Calculated properties

Task: estimate the PET-MAD-S 1.6 (machine-learned potential) result for $\mathrm{Si_{i}}$[0] in GePt$_4$Si$_3$ (Pmc2$_1$) (vs. pure elements, 32 atoms/cell).
Answer: defect formation energy 3.24 eV